First-principles data

compound & system & functional & remark & thermodynamic transition level (+2/+1) with respect to the valence band maximum of orthorhombic HfO₂ [eV] & thermodynamic transition level (+1/0) with respect to the valence band maximum of orthorhombic HfO₂ [eV] \\
\hline
V_O near the orthorhombic HfO₂(100)/amorphous SiO₂ interface & a-SiO₂ side, 5.9 Å from interface 2, site with 2 Si nearest neighbors & HISS & one site in one model; a metastable level in HSE06; the same calculation in HSE06 missed its lab check & 2.97 & 1.32 \\